DFT results

Crystal & Case & Theory & Calculated bandgap energy [eV] \\
\hline
L11 PtPd & (11-20) surface plane, 9.8-Å-thick slab & LDA & 0.0 \\
SrCaPBr & (110)-oriented film, thickness ≈ 9 Å, indices referred to the ordered cell, Mg substituted for the outermost Ca & r2SCAN & 0.0 \\